monoclinic HfO2 (space group P21/c), +2% biaxial strain in the (010) plane
functional: r2SCAN
longest Hf bond length in the first coordination shell: 2.297 angstrom
ε_⊥ (normal to the (010) plane): -1.719 %